Calculated properties

Calculations on the neutral point defect V_Sb (next to 3 Ga and 1 In) in As2 Ga1 In2 Sb1 (space group P3m1) (36-atom cell) with r2SCAN+rVV10 yield a largest spin moment on one atom of 0.071 μB.
With GGA-PBE, we obtain for the neutral point defect As_Ga (site 1 of 3) in gallium aluminum arsenide GaAlAs₂ (space group P3m1) (48-atom cell) a largest spin moment on one atom of 0.001 μB.
Calculations on a free-standing 2D crystal of theophrastite (H₂NiO₂) (2 layers) with rev-vdW-DF2 yield a largest spin moment on one atom of 1.584 μB.
Calculations on Fe1 Sb1 Se3 (space group R3) with DFT-LDA yield a largest spin moment on one atom of 2.983 μB.
With PBE+U, we obtain for Na₂NiAlF₇ weberite a largest spin moment on one atom of 1.784 μB. Measurements on Na2NiAlF7 (phase not stated) find an ordered moment of 1.1 μB (for Ni, 4.2 K, neutron diffraction).
With GGA-PBEsol, we obtain for the (110) face of CrTaO₄ (chromium(III) tantalate) (space group I4₁md) (9.3 Å film) a largest spin moment on one atom of 2.269 μB.
With vdW-DF, we obtain for a sheet of MnZnCl4 (space group C2/m) (1 layer) a largest spin moment on one atom of 4.531 μB.
With GGA-PBEsol, we obtain for O substituting for F in CaF2 (space group Fm-3m) (1 in 16) (remark: doubtful) a largest spin moment on one atom of 0.474 μB.